We ran HSE06 on Na$_{2}$NiSnTe$_{4}$ in #82 and found that its effective mass of electrons is 0.43 m0. We ran r2SCAN on ordered Bi$_{2}$AsTe$_{0.5}$Se$_{1.5}$ in #8 (remark: doubtful: the gap is so narrow that the bands may be inverted) and found that its effective mass of electrons is 0.22 m0. When Cs2CaCdP2 in P-4m2 is calculated with PBEsol, the effective mass of electrons is 0.20 m0. We ran PBEsol on Pb3HfTi2O9 in P4mm and found that its effective mass of electrons is 0.80 m0.